DFT results

amorphous multicomponent oxide with In, Ga and Zn cations in a mole ratio of 3:2:1, H atom (of a hydroxyl; nearest O at 0.992 and 1.65 Å; its O has Zn at 2.01 Å (which has 4 O), Ga at 2.03 Å (5 O), Zn at 2.12 Å (4 O)) at interstitial H (charge +1; as a hydroxyl; nearest metals Ga at 2.4 Å, Zn at 2.4 Å, Zn at 2.6 Å, In at 2.6 Å and In at 2.7 Å)
functional: HSE06 on r2SCAN geometries
remark: such values missed their lab check, which had only other elements; a learned potential made the glass
quadrupole coupling C_Q of ²H: 0.205 MHz
field-gradient asymmetry η: 0.06

amorphous Ga-Zn oxide (Ga:Zn = 1:2), H atom (of a hydroxyl; nearest O at 0.968 and 2.71 Å; its O has Zn at 2.06 Å (which has 4 O), Zn at 2.08 Å (4 O), Zn at 2.08 Å (4 O)) at interstitial H (charge -1; as a hydroxyl; nearest metals Zn at 2.4 Å, Zn at 2.6 Å, Zn at 2.6 Å, Zn at 2.6 Å and Zn at 2.7 Å)
functional: HSE06 on r2SCAN geometries
remark: such values missed their lab check, which had only other elements; a learned potential made the glass; metals trap two of the electrons, and in HSE06 such forms are almost never as stable as charge +1; includes a lasting rearrangement of the glass
quadrupole coupling C_Q of ²H: 0.295 MHz
field-gradient asymmetry η: 0.04

amorphous oxide of In and Ga in the atomic ratio 1:5, H atom (of a hydroxyl; nearest O at 1.013 and 1.61 Å; its O has Ga at 1.88 Å (which has 3 O), Ga at 1.90 Å (4 O)) at an O vacancy holding two H (charge +2; as one H on metal and a hydroxyl; the missing O was bonded to 1 In and 2 Ga; nearest metals Ga at 1.8 Å, Ga at 1.9 Å, In at 2.5 Å, Ga at 3.2 Å and Ga at 3.6 Å)
functional: r²SCAN
remark: such values missed their lab check, which had only other elements; a learned potential made the glass
quadrupole coupling C_Q of ²H: 0.166 MHz
field-gradient asymmetry η: 0.16

amorphous multicomponent oxide with In, Ga and Zn cations in a mole ratio of 1:3:6, H atom (neighbours Zn at 1.57 Å (which has 3 O), Zn at 1.84 Å (4 O); nearest O at 2.30 and 2.60 Å) at interstitial H (charge -1; as H on metal; nearest metals Zn at 1.6 Å, Zn at 1.8 Å, Zn at 2.6 Å, Ga at 2.9 Å and Ga at 3.4 Å)
functional: r²SCAN
remark: such values missed their lab check, which had only other elements; a learned potential made the glass; usually not the lowest form at this charge; includes a lasting rearrangement of the glass
quadrupole coupling C_Q of ²H: 0.057 MHz
field-gradient asymmetry η: 0.58

amorphous oxide of Ga and Zn in the atomic ratio 1:5, H atom (neighbours Zn at 1.63 Å (which has 3 O), Zn at 1.68 Å (3 O); nearest O at 2.86 and 2.86 Å) at an O vacancy holding one H (charge +1; as H on metal; the missing O was bonded to 1 Ga and 2 Zn; nearest metals Zn at 1.7 Å, Zn at 1.9 Å, Ga at 2.4 Å, Zn at 2.8 Å and Zn at 2.8 Å)
functional: HSE06 on r2SCAN geometries
remark: such values missed their lab check, which had only other elements; a learned potential made the glass
quadrupole coupling C_Q of ²H: 0.067 MHz
field-gradient asymmetry η: 0.43

amorphous oxide of Ga and Zn in the atomic ratio 1:1, H atom (neighbours Ga at 1.59 Å (which has 2 O), Ga at 1.86 Å (4 O); nearest O at 2.41 and 2.47 Å) at an O vacancy with one H 2.4 Å away (charge -1; as H on metal; the missing O was bonded to 1 Ga and 2 Zn; the metals nearest to the vacant site are Ga at 1.4 Å, Zn at 1.6 Å, Zn at 1.7 Å, Ga at 3.3 Å and Ga at 3.4 Å)
functional: LAK on r2SCAN geometries
remark: such values missed their lab check, which had only other elements; a learned potential made the glass; metals trap two of the electrons
quadrupole coupling C_Q of ²H: 0.081 MHz
field-gradient asymmetry η: 0.29